Calculated properties

We ran r2SCAN+rVV10 on the reaction Cu* + 2 Cl* + 2 iPrOH(g) → Cu vacancy + Cu(OiPr)2(g) + 2 HCl(g) at a top Cu atom (originally bonded to 4 Cl) on (001) surface of CuCl2 (1.67 nm² cell) (remark: this method missed its lab check on which materials etch; a lower magnetic state may exist) and found that its energy of the overall reaction per atom removed is 4.81 eV.
When As on Si's site next to S on O's site in alpha-quartz SiO2 (space group P3221) (charge 0, spin 1/2, about C1 symmetry, nucleus: O with 2 Si at 1.61 Å, 6.27 Å from the atom with the most spin) is calculated with r2SCAN on HSE06 geometries, the ¹⁷O quadrupole coupling constant is -4.89 MHz and the site spin magnetisation (Voronoi-cell integration) is 0.010 electrons.
When 2H-MoSe2 (P63/mmc) with a substitutional Cl_Se density of 6.7×10²⁰ cm⁻³ (2.08% of the Se sublattice) (bulk layered crystal, periodic array of neutral dopants, at the undoped r2SCAN+rVV10 lattice, site symmetry 3m, no spin-orbit coupling) is calculated with TASK on r2SCAN+rVV10 geometries (remark: not checked against measurements; another form is close in energy, and other methods may prefer it; its carriers are neither clearly free nor bound), the calculated mean energy of the majority-spin in-gap impurity band above the valence band maximum is 1.17 eV, the calculated bottom of the majority-spin impurity band in the band gap, measured from the valence band maximum is 0.98 eV, the calculated E_top − E_VBM of the majority-spin in-gap impurity band is 1.26 eV, the occupied fraction of the impurity-derived majority-spin gap states is 48 %, the degree of localisation on Cl of the majority-spin impurity band in the gap is 6 % and the combined contribution of the sites adjacent to the Cl dopant to the spin-majority defect band in the gap is 59 %.
When the Ta_Si defect in 4H-carborundum (space group P6_3mc, #186) (4H polytype, charge -1, spin 1, on the quasi-cubic site of Si, about C3v symmetry, nucleus: Si with 4 C at 1.84 to 1.92 Å, 2.89 Å from the atom with the most spin, mean of 3 alike) is calculated with DFT-HSE06 (remark: the isotropic part lacks core polarization), the smallest-magnitude principal value of the ²⁹Si hyperfine tensor is -25.7 MHz, the middle principal silicon-29 HFC value by magnitude is -26.5 MHz and the ²⁹Si A-tensor eigenvalue of greatest magnitude is -27.4 MHz.
We ran r2SCAN+rVV10 on HfO2 in the polar orthorhombic Pca2_1 structure with La replacing 3.12% and Y replacing 3.12% of the cations, charge-balanced by vacancies on 1.56% of the O sites (stress-free, one quasi-random Hf30LaYO63 cell, uniform polarization reversal through the tetragonal structure) (remark: the tetragonal structure is distorted) and found that its volume per cation site at the transition state is 33.81 Å3 and its calculated band gap (at the transition state) is 4.44 eV.
When the reaction RhCp(CO)2* → Rh(CO)2* + (Cp)* on Rh(211) precovered with 7.9 NH per nm² (1.78 nm² cell) is calculated with harmonic transition-state theory on rev-vdW-DF2 (remark: this method missed its lab check on clean surfaces' barriers; may be too fast, as any rise to the separated fragments isn't counted), the log10(reaction probability per collision from the gas) at 300 °C, site blocking by the layer ignored is 0.0.
We ran RPBE on Ni at the coincidence interface of Cu(111) with Ti(0001) (one solute atom per 0.66 nm², matched at 4:3 surface cells, rotated by 30°, Ti strained by -0.6% and -0.6%) (remark: the same calculation in r2SCAN missed its lab check; an idealized interface, with no sites tried inside the Ti; the conductor would break within itself first) and found that its ΔW_sep per solute atom (Rice-Wang), solute on the Cu fracture surface, negative for embrittlement is 0.30 eV.
When the Li_Ga–O_N pair in wurtzite gallium mononitride (charge -1, atom: Ga with 3 N at 1.92 to 1.93 Å and 1 O at 1.95 Å, 2.0 Å from the defect) is calculated with r2SCAN ΔSCF (remark: such values missed their lab check, which had only other elements), the binding-energy shift of the Ga 2p photoemission peak from its position in the defect-free material is 0.07 eV, the Ga 2p initial-state CLS vs. defect-free bulk is -0.03 eV and the final-state contribution to the Ga 2p core-level shift relative to the perfect crystal is 0.10 eV.
We ran B2GP-PLYP-D3(BJ)//ωB97X-D3(BJ) on the gas-phase dissociative electron attachment e⁻ + InCl2(hmds) → InCl(hmds) + Cl⁻ (hmds: bis(trimethylsilyl)amido) (remark: not checked against measurements) and found that its thermochemical threshold at 0 K is 0.33 eV.
When one adsorbed iron atom on a dimerized Si(100)-(2×1) surface whose dimer atoms each carry a single chlorine atom is calculated with r2SCAN+rVV10 (remark: may depend on the cell and k-mesh), the nearest Si neighbor distance in the transition-state geometry of the most favorable hop is 2.38 Å, the Δz from the clean surface's topmost atom, at the saddle point of the hop with the lowest activation energy is -1.00 Å, the q_Bader(TS), lowest-barrier hop is 0.60 e and the unsigned Hirshfeld spin moment of the adatom in the transition state for the easiest hop is 2.75 Bohr magnetons.
When a free-standing (001) film of 6 cation layers cut from monoclinic (P21/c) HfO2 (2×1 cell, bare, doped with 1 Ta for Hf and 1 N for O per 53 Å² cell, dopants in the outermost cation layer) is calculated with r2SCAN+rVV10 (remark: not checked against measurements), the mean change on doping in the bond vectors of cation layer 1, counted from the face near the dopants is 0.10 Å, the mean change on doping in the bond vectors of cation layer 2, counted from the face near the dopants is 0.06 Å, the mean change on doping in the bond vectors of cation layer 3, counted from the face near the dopants is 0.02 Å, the mean change on doping in the bond vectors of cation layer 4, counted from the face near the dopants is 0.01 Å, the mean change on doping in the bond vectors of cation layer 5, counted from the face near the dopants is 0.00 Å and the mean change on doping in the bond vectors of cation layer 6, counted from the face near the dopants is 0.00 Å.
We ran r2SCAN on HSE06 geometries on the Hf_Al–H_i pair in theta-aluminum(III) oxide (charge -1, spin 1/2, on the Al site with 6 O at a mean 1.93 Å, about Cs symmetry, nucleus: O with 2 Al at 1.75 Å and 1 Hf at 2.16 Å, 2.16 Å from the atom with the most spin) and found that its ¹⁷O quadrupole coupling constant is 3.40 MHz and its site spin magnetisation (Voronoi-cell integration) is 0.027 electrons.
We ran HSE06 on r2SCAN geometries on a Ga atom (bonded to 4 O; 3.52 Å from the defect) at an O vacancy holding one H (charge +1; as H on metal; the missing O was bonded to 1 Ga and 2 Zn; nearest metals Ga at 1.9 Å, Zn at 1.9 Å, Zn at 2.5 Å, Ga at 3.3 Å and Zn at 3.4 Å) in amorphous In-Ga-Zn oxide (In:Ga:Zn = 1:1:2) (remark: such values missed their lab check; a learned potential made the glass) and found that its gallium-71 quadrupolar coupling C_Q is -21.7 MHz.
When the Si_Hf–Ti_Hf pair in hafnon (hafnium(IV) silicate) (charge -1, spin 1/2, about Cs symmetry, nucleus: O with 1 Si at 1.63 Å, 1 Ti at 1.97 Å and 1 Hf at 2.17 Å, 1.97 Å from the atom with the most spin) is calculated with r2SCAN on HSE06 geometries, the ¹⁷O quadrupole coupling constant is -2.43 MHz and the site spin magnetisation (Voronoi-cell integration) is 0.018 electrons.
When the bond-breaking step CH3CH(CH3)OH* → CH3C(CH3)OH* + H* on fluorine-precovered molybdenum (110), 10.7 F nm⁻² (1.12 nm² cell) is calculated with harmonic transition-state theory on RPBE//rev-vdW-DF2 (remark: the layer has a lower arrangement that the search missed; the barrier may be too high, as the path starts above the reactants' lowest state; the barrier may be too low, as DFT didn't follow the whole path; any barrier to entering the layer is left out; may be too fast, as any rise to the separated fragments isn't counted), the log10(reaction probability per collision from the gas) at 300 °C, site blocking by the layer ignored is -13.4.
We ran optB86b-vdW on r2SCAN geometries on Pt on V's site in V2N (space group P-31m) (remark: not checked against measurements) and found that its Pt impurity formation energy, referenced to bulk Pt and bulk V is 3.11 eV.